First-principles data

1. cadmium oxide (CdO) (space group Fm$\bar{3}$m), uniaxial strain ε = -1.5% along [001]: MACE-MPA-0 (machine-learned potential) strain energy per atom 1.158 meV per atom, stress along the uniaxial loading direction (positive for tension) -1.866 GPa
2. hafnium trisulfide (HfS$_{3}$) (space group Cmcm), biaxially strained by -1% in the (010) plane: PET-MAD-S 1.6+D3(BJ) (machine-learned potential) strain energy per atom 1.851 meV per atom, average in-plane stress (σ$_{xx}$ + σ$_{yy}$)/2 (tensile > 0) -1.442 GPa
3. CdO$_{4}$Zn$_{3}$ (space group P$\bar{4}$m2), biaxially strained by -1.5% in the (001) plane: WC strain energy per atom 1.541 meV per atom, average in-plane stress (σ$_{xx}$ + σ$_{yy}$)/2 (tensile > 0) -1.313 GPa
4. zeta′-Au$_{5}$Sn, strained +1.5% in shear between [0001] and [1$\bar{1}$00]: DFT-r2SCAN (remark: doubtful) strain energy per atom 0.354 meV per atom
5. La2Ir3CuGa4 (space group P-4m2), -1% biaxial strain in the (110) plane: HSEsol (remark: doubtful) strain energy per atom 1.075 meV per atom
6. Al6N2P3As (space group P3m1), -1% biaxial strain in the (0001) plane: DFT (LDA) strain energy per atom 2.156 meV per atom, average in-plane stress (σ$_{xx}$ + σ$_{yy}$)/2 (tensile > 0) -2.029 GPa
7. Ga3Al2As5 (space group I-4m2), +1% biaxial strain in the (001) plane: DFT-PBEsol strain energy per atom 1.460 meV per atom, average in-plane stress (σ$_{xx}$ + σ$_{yy}$)/2 (tensile > 0) 1.074 GPa
8. Ge$_{4}$TiV (space group F222), biaxially strained by +2.4% in the (001) plane: SevenNet-l3i5 (machine-learned potential) strain energy per atom 10.24 meV per atom, average in-plane stress (σ$_{xx}$ + σ$_{yy}$)/2 (tensile > 0) 4.126 GPa
9. wadsleyite-type zinc silicate, biaxially strained by -3% in the (001) plane: DFT-r2SCAN strain energy per atom 18.13 meV per atom, average in-plane stress (σ$_{xx}$ + σ$_{yy}$)/2 (tensile > 0) -10.36 GPa
10. cerium monosilicide (CeSi) (space group Pnma), uniaxial strain ε = -0.8% along [010]: SevenNet-l3i5 (machine-learned potential) strain energy per atom 0.274 meV per atom, stress along the uniaxial loading direction (positive for tension) -0.474 GPa
11. HfN$_{4}$Sc$_{3}$ (space group Cmmm), uniaxial strain ε = -2% along [001]: MACE-MPA-0 (machine-learned potential) strain energy per atom 6.368 meV per atom, stress along the uniaxial loading direction (positive for tension) -9.057 GPa
12. Ta2W3C2N3 (space group Amm2), -1.5% biaxial strain in the (010) plane: PET-MAD-S 1.6 (machine-learned potential) strain energy per atom 10.68 meV per atom, average in-plane stress (σ$_{xx}$ + σ$_{yy}$)/2 (tensile > 0) -10.82 GPa
13. HfIr$_{2}$Sc (space group P4$_{2}$/mmc), uniaxial strain ε = +1.2% along [100]: DFT-PBEsol strain energy per atom -5.796 meV per atom, stress along the uniaxial loading direction (positive for tension) -2.376 GPa
14. CsLaCdTe3 (space group Cmcm), +0.75% uniaxial strain along [100]: DFT-PBEsol strain energy per atom 0.225 meV per atom, stress along the uniaxial loading direction (positive for tension) 0.279 GPa
15. GaIn$_{9}$Pb$_{2}$ (space group P4/mmm), biaxially strained by +1% in the (010) plane: BEEF-vdW (remark: doubtful) strain energy per atom 1.270 meV per atom
16. O$_{8}$Si$_{3}$Ti (space group P2/m), +1.5% biaxial strain in (001), no Poisson relaxation: rigid-ion Morse (force field) strain energy per atom 8.371 meV per atom, average in-plane stress (σ$_{xx}$ + σ$_{yy}$)/2 (tensile > 0) 9.763 GPa
17. Fe$_{5}$Ga$_{2}$Si (space group I4/mmm), biaxially strained by +0.75% in the (001) plane: SevenNet-0 (machine-learned potential) strain energy per atom 0.501 meV per atom, average in-plane stress (σ$_{xx}$ + σ$_{yy}$)/2 (tensile > 0) 0.949 GPa
18. GaNi$_{5}$P (space group P4/mmm), biaxially strained by +1.6% in the (100) plane: PET-OMat-S (machine-learned potential) strain energy per atom 4.302 meV per atom, average in-plane stress (σ$_{xx}$ + σ$_{yy}$)/2 (tensile > 0) 3.570 GPa
19. orthorhombic NiSiTi, strained +3.6% in shear between [010] and [001]: PET-OMat-S (machine-learned potential) strain energy per atom 5.844 meV per atom, shear stress τ 3.986 GPa
20. BaNi$_{2}$Sn$_{2}$Sr (space group Cm), biaxially strained by -0.75% in the (001) plane: PET-MAD-S 1.6 (machine-learned potential) strain energy per atom 0.722 meV per atom, average in-plane stress (σ$_{xx}$ + σ$_{yy}$)/2 (tensile > 0) -0.569 GPa
21. Se$_{4}$TaTe$_{2}$Ti$_{2}$ (space group P3m1), biaxially strained by +2% in the (0001) plane: rev-vdW-DF2 strain energy per atom 7.454 meV per atom, average in-plane stress (σ$_{xx}$ + σ$_{yy}$)/2 (tensile > 0) 2.548 GPa
22. orthorhombic tridymite (silica) (space group C222$_{1}$), uniaxial strain ε = -2% along [100]: DFT-PBEsol strain energy per atom 1.433 meV per atom, stress along the uniaxial loading direction (positive for tension) -0.975 GPa
23. AuFeGa$_{2}$Rh$_{4}$ (space group P4/mmm), biaxially strained by -1.5% in the (001) plane: DFT (LDA) strain energy per atom 2.839 meV per atom, average in-plane stress (σ$_{xx}$ + σ$_{yy}$)/2 (tensile > 0) -2.402 GPa
24. BrI$_{5}$Ti$_{2}$ (space group Amm2), biaxially strained by +2% in the (001) plane: rev-vdW-DF2 strain energy per atom 2.391 meV per atom, average in-plane stress (σ$_{xx}$ + σ$_{yy}$)/2 (tensile > 0) 0.711 GPa
25. Ce$_{2}$Cl$_{5}$O$_{2}$ (space group Cmmm), biaxially strained by -0.75% in the (010) plane: MS0 strain energy per atom 1.499 meV per atom, average in-plane stress (σ$_{xx}$ + σ$_{yy}$)/2 (tensile > 0) -1.107 GPa
26. Au$_{2}$MnSn (space group Fm$\bar{3}$m), uniaxial strain ε = -0.75% along [111]: MACE-MPA-0 (machine-learned potential) strain energy per atom 0.175 meV per atom, stress along the uniaxial loading direction (positive for tension) -0.408 GPa
27. hexagonal lanthanum oxide, strained +5.4% in shear between [11$\bar{2}$0] and [1$\bar{1}$00]: WC strain energy per atom 6.858 meV per atom, shear stress τ 2.529 GPa
28. NiOZr$_{3}$ (space group Cmcm), uniaxial strain ε = -0.5% along [100]: PET-MAD-S 1.6 (machine-learned potential) strain energy per atom 0.242 meV per atom, stress along the uniaxial loading direction (positive for tension) -0.938 GPa
29. TiAl3-type InPd$_{3}$ (space group I4/mmm), -3% biaxial strain in (001), no Poisson relaxation: PET-OMat-S (machine-learned potential) strain energy per atom 29.40 meV per atom, average in-plane stress (σ$_{xx}$ + σ$_{yy}$)/2 (tensile > 0) -10.44 GPa
30. AsIn$_{4}$PSb$_{2}$ (space group I$\bar{4}$), strained +0.75% in shear between [001] and [110]: MACE-MPA-0 (machine-learned potential) strain energy per atom 0.149 meV per atom, shear stress τ 0.201 GPa
31. HfS$_{3}$Se$_{3}$Zr$_{2}$ (space group R3), uniaxial strain ε = -1% along [11$\bar{2}$0]: PET-MAD-S 1.6+D3(BJ) (machine-learned potential) strain energy per atom 0.850 meV per atom, stress along the uniaxial loading direction (positive for tension) -1.212 GPa
32. As$_{2}$Ni$_{2}$Yb (space group I4/mmm), biaxially strained by -1% in the (100) plane: SevenNet-0 (machine-learned potential) strain energy per atom 1.402 meV per atom, average in-plane stress (σ$_{xx}$ + σ$_{yy}$)/2 (tensile > 0) -1.412 GPa